amorphous InGaZnO4 generated with a cooling rate of 270 K/ps, O atom (neighbours Ga at 1.79 Å (which has 4 O), Ga at 1.82 Å (4 O), In at 2.55 Å (4 O); 2.3 Å from the defect) at an O vacancy (charge 0; the missing O was bonded to 2 In and 1 Ga; nearest metals In at 1.0 Å, In at 2.2 Å, Ga at 2.9 Å, Ga at 3.4 Å and Zn at 3.7 Å)
functional: r²SCAN with half a core hole
remark: such values missed their lab check; a learned potential made the glass; the structure isn't a minimum in HSE06
shift of the onset of the O K-edge absorption (relative to the same atom without the defect): -0.86 eV
shift of the centroid of the O K-edge absorption (relative to the same atom without the defect): -0.27 eV